Calculated properties

With HSE06, we obtain for the (311) surface of L12 Ni3Ge [Pm-3m] (5.3 Å film) a vacuum work function of 4.51 eV.

With HSE06, we obtain for the (100) surface of Cu2GeS2Te [Imm2] (5.9 Å film) a vacuum work function of 5.73 eV.

Calculations on a (100)-cut slab of Ga₃Pd (~8 Å thick, outermost Ga replaced by Cd) with optB88-vdW yield a vacuum work function of 4.39 eV.

With optB86b-vdW, we obtain for a (010)-oriented surface of orthorhombic Ag₂InMg₈ [Imm2] (21.3 Å thick film) (remark: doubtful) a vacuum work function of 3.84 eV.

Calculations on the (001) surface of Tl2HgSiTe4 [I-42m] (17.5 Å film) with r2SCAN yield a vacuum work function of 5.23 eV.

With r2SCAN+SOC, we obtain for a (001)-oriented surface of monoclinic CuNbTe₂ [P2₁/m] (13.8 Å thick film) a vacuum work function of 4.22 eV.

Calculations on the (001) surface of Ta2Pd [Fmmm] (12.8 Å film) with HSE06 yield a vacuum work function of 4.73 eV.

Calculations on the (11-20) surface of ZrAuIn [P63mc] (11.4 Å film) with r2SCAN yield a vacuum work function of 4.44 eV.

Calculations on a (100)-oriented surface of tetragonal Ag₂SrTe₂ [I4/mmm] (6.3 Å thick film) with HLE17 yield a vacuum work function of 4.38 eV.

With BEEF-vdW, we obtain for a (112̄0)-oriented surface of rhombohedral BaCa₂Ga₂Zn₂ [R3̄m] (11.4 Å thick film) a vacuum work function of 3.32 eV.

With r2SCAN, we obtain for a (110)-oriented surface of tetragonal Mn₃P [I4̄] (12.4 Å thick film) (remark: doubtful) a vacuum work function of 3.75 eV.

Calculations on the (001) surface of CrRu3 [Pmmn] (13.8 Å film) with PBEsol yield a vacuum work function of 4.79 eV.

Calculations on a (001)-oriented surface of orthorhombic GaGe₂Pd₈ [Immm] (5.8 Å thick film) with r2SCAN yield a vacuum work function of 4.99 eV.

Calculations on the (10-11) surface of SrRu2O6 [P-31m] (13.5 Å film) with LDA yield a vacuum work function of 4.99 eV.

Calculations on a (100)-oriented surface of tetragonal AlGaPd [I4mm] (5.0 Å thick film) with r2SCAN yield a vacuum work function of 4.68 eV.

With PBEsol, we obtain for a (001)-oriented surface of orthorhombic S₂Sc₃Se [Immm] (5.6 Å thick film) a vacuum work function of 2.88 eV.

Calculations on a (311)-oriented surface of α-Cr (6.4 Å thick film) with PBEsol yield a vacuum work function of 4.28 eV. In the lab, Cr (Im-3m) shows a work function of 4.44 eV (photoelectric).

With PBEsol, we obtain for the (110) surface of CaIn3Bi2 [C2/c] (11.2 Å film) a vacuum work function of 4.11 eV.

With HSE06, we obtain for the (100) surface of CaRh2GaGe [P4/nmm] (8.3 Å film) a vacuum work function of 3.90 eV.

With r2SCAN, we obtain for a Si atom occupying a Ga lattice site (site 1 of 3) in a sheet of Ga₃InSe₄ (8.33% Si doping) (remark: doubtful) a vacuum work function of 3.98 eV.

Calculations on a (010)-oriented surface of monoclinic AuNi₃Sn₃ [Cm] (8.0 Å thick film) with PBEsol yield a vacuum work function of 4.58 eV.

With r2SCAN, we obtain for a (110)-oriented surface of tetragonal Ni₂Ta₃ [I4/mmm] (6.7 Å thick film) a vacuum work function of 4.58 eV.

With r2SCAN, we obtain for a (001) film of Ti2As (about 14 Å thick) a vacuum work function of 3.08 eV.

Calculations on a (101̄0)-oriented surface of trigonal IrRu₂ [P3̄m1] (7.0 Å thick film) with LDA yield a vacuum work function of 5.10 eV.

Calculations on a (110)-oriented surface of tetragonal InNb₈ [I4/mmm] (13.9 Å thick film) with HSE06 yield a vacuum work function of 4.50 eV.

Calculations on a (100)-oriented surface of monoclinic AlPt₅ [C2/m] (17.2 Å thick film) with HSE06 yield a vacuum work function of 5.36 eV.

With HSE06, we obtain for the (10-10) surface of YbCuBi [P63mc] (15.9 Å film) a vacuum work function of 3.95 eV.

With PBEsol, we obtain for a (100)-oriented surface of tetragonal AgMgZr [P4/nmm] (11.5 Å thick film) a vacuum work function of 3.58 eV.

Calculations on a (110)-oriented surface of tetragonal IrPtW₂ [P4/mmm] (3.9 Å thick film) with HSE12s yield a vacuum work function of 4.68 eV.

Calculations on a (101̄1)-oriented surface of rhombohedral Cr₆Ti₇ [R3̄m] (12.3 Å thick film) with PBEsol yield a vacuum work function of 3.86 eV.

Calculations on a (010)-oriented surface of monoclinic NbRh [P2₁/m] (11.4 Å thick film) with HSE06 yield a vacuum work function of 4.46 eV.

With LDA, we obtain for a (112̄0)-oriented surface of rhombohedral Au₂GeSb [R3̄m] (7.9 Å thick film) a vacuum work function of 4.91 eV.